Calculated properties

r2SCAN+rVV10 predicts that iPrOH adsorbed on hydroxylated monoclinic HfO2(-111), with 2.3 terminal OH and 2.3 bridging OH per nm² (coverage 0.76 per nm², intact) has a d_min(O_ads-Hf_surf) of 2.27 Å, a shortest H···O hydrogen-bond distance in O-H···O, adsorbate as donor of 1.63 Å, a largest change in d(O–H) from the free to the adsorbed molecule of 0.044 Å and a largest change in d(C–O) from the free to the adsorbed molecule of 0.019 Å.